Calculated properties

We ran vdW-DF3-opt2 on In2Ta2CS2 [No. 166] and found that its cell volume per atom is 19 A^3/atom. We ran DFT-r2SCAN on BaPdF5 [C2/c] and found that its cell volume per atom is 15 A^3/atom.